First-principles data

Compound & Space group & Functional & Result \\
\hline
La$_2$YGaC & P4/mmm, no. 123 & r²SCAN & DOS(E$_F$) 0.42 per eV per atom \\
Zr12In3Al & P4/mmm & r²SCAN & Zr 4d orbital occupancy per atom 3.1; occupied Zr 4d band center relative to the Fermi level -1.44 eV; In 5s orbital occupancy per atom 1.1; occupied In 5s band center relative to the Fermi level -6.31 eV; In 5p orbital occupancy per atom 2.5; occupied In 5p band center relative to the Fermi level -2.34 eV \\
LaMoN$_3$ & R3c, no. 161 & r2SCAN+SOC & spin splitting of the valence band 0.00 meV; conduction-band spin splitting Δ$_c$ 100 meV \\
Cs3Pb2SnCl9 & P-3m1 & HSE06 & theoretical bandgap 2.09 eV \\
RbFeRuCl6 & C2 & HSE06 & maximum absolute local magnetic moment on Fe (atomic-sphere integration) 4.10 Bohr magnetons; maximum absolute local magnetic moment on Ru (atomic-sphere integration) 0.13 Bohr magnetons \\
Y$_5$Bi$_3$ & P6$_3$/mcm, no. 193 & r2SCAN+rVV10 & Y 4d orbital occupancy per atom 2.2; occupied Y 4d band center relative to the Fermi level -1.88 eV; Bi 6s orbital occupancy per atom 1.6; occupied Bi 6s band center relative to the Fermi level -11.58 eV; Bi 6p orbital occupancy per atom 3.7; occupied Bi 6p band center relative to the Fermi level -3.21 eV \\
Pd$_2$Al$_5$ & C2/c, no. 15 & r²SCAN & R at λ = 450 nm 60 %; R at λ = 550 nm 57 %; R at λ = 633 nm 58 %; R at λ = 650 nm 58 % \\
BiSiTe$_3$ & R$\bar{3}$, no. 148 & r2SCAN+rVV10 & electric field gradient V$_{zz}$ at Te 31.1 ×10²¹ V/m²; η$_Q$(Te) 0.24 \\
Rb$_3$MgH$_5$ & I4/mcm, no. 140 & r²SCAN & ⟨q$_{Bader}$⟩(Rb) 0.80 e; ⟨q$_{Bader}$⟩(Mg) 1.60 e; ⟨q$_{Bader}$⟩(H) -0.80 e \\
Li$_4$Mn$_3$O$_7$ & P$\bar{1}$, no. 2 & r2SCAN+U & hole effective mass at 4° from [110] 2.4 m₀; effective mass of holes at 8° to the ab-plane normal 16 m₀; hole effective mass at 8° from [1$\bar{1}$0] 26 m₀ \\
YMg$_2$Au$_3$ & P$\bar{3}$m1, no. 164 & r²SCAN & imaginary dielectric function ε$_2$ (interband only) at 0.5 eV 137; imaginary dielectric function ε$_2$ (interband only) at 0.75 eV 57; imaginary dielectric function ε$_2$ (interband only) at 1 eV 39; imaginary dielectric function ε$_2$ (interband only) at 1.25 eV 27; imaginary dielectric function ε$_2$ (interband only) at 1.5 eV 17; imaginary dielectric function ε$_2$ (interband only) at 2 eV 8.4 \\
Pd$_5$CuSb & P4/mmm, no. 123 & r²SCAN & CIE 1976 lightness 81; a* (CIELAB colour) 0.00; color parameter b* 2; C* value in CIELAB color space 2 \\
Cs2UBr2Cl4 & I4/mmm & HSE06 & theoretical smallest valence-to-conduction band separation at the same k-point 3.21 eV \\
TlSmSnBr6 & P312 & r2SCAN+rVV10 shifted to the HSE06 gap & refractive index in the long-wavelength limit 2.05; high-frequency dielectric constant 4.21; refractive index n (λ = 589 nm) 2.15; optical birefringence (λ → ∞) 0.055; optical birefringence at 589 nm 0.069; Abbe value 14 \\
CaZn$_2$Si$_2$ & I4/mmm, no. 139 & r²SCAN & imaginary dielectric function ε$_2$ (interband only) at 3 eV 25; imaginary dielectric function ε$_2$ (interband only) at 5 eV 7.6 \\
PSeAt & P2$_1$/c, no. 14 & r2SCAN+rVV10 & mean P Bader volume 21.3 Å3; mean Se Bader volume 28.3 Å3; mean At Bader volume 43.6 Å3 \\
FeIn$_2$O$_4$ & I4$_1$/amd, no. 141 & r2SCAN+U shifted to the HSE06 gap & real part of the refractive index at 589 nm with the electric field perpendicular to c 2.07; refractive index at 589 nm for light polarized along c 2.06 \\
SrMg2Ag4Zn & R-3m & r²SCAN & ħω_p 5.90 eV; RMS Fermi velocity 8.87 ×10⁵ m/s; interconnect figure of merit ρλ 13.2 ×10⁻¹⁶ Ω m²; minimum plasma frequency 4.74 eV; largest intraband plasma frequency 6.40 eV; figure of merit ρλ along the optimal transport axis 11.5 ×10⁻¹⁶ Ω m² \\
Na$_3$MnSiO$_4$(BO$_3$) & P2$_1$/m, no. 11 & r2SCAN+U & formation energy per atom -2.41 eV/atom \\
Na$_2$Ni$_2$B$_{12}$O$_{21}$ & C2/c, no. 15 & r2SCAN+U & electric field gradient V$_{zz}$ at Na -0.83 ×10²¹ V/m²; η$_Q$(Na) 0.63; Na quadrupolar coupling constant C$_Q$ (absolute value) 2.09 MHz; highest pure quadrupole resonance frequency of sodium 1.11 MHz; electric field gradient V$_{zz}$ at Ni 9.49 ×10²¹ V/m²; η$_Q$(Ni) 0.19 \\
Y$_4$SiTe$_3$ & P2/c, no. 13 & r2SCAN+rVV10 & DOS(E$_F$) 0.36 per eV per atom \\
RbTl2VCl6 & R-3 & r2SCAN+U+rVV10 shifted to the HSE06 gap & real part of the refractive index at 589 nm with the electric field perpendicular to c 1.89; refractive index at 589 nm for light polarized along c 1.91 \\
La$_3$Ir$_2$In$_3$ & P$\bar{6}$2m, no. 189 & r²SCAN & DOS(E$_F$) 0.72 per eV per atom \\
Na2ZrGeSe4 & P2/m & r²SCAN & mean Na Bader volume 9.6 Å3; mean Zr Bader volume 13.9 Å3; mean Ge Bader volume 17.3 Å3; mean Se Bader volume 34.6 Å3 \\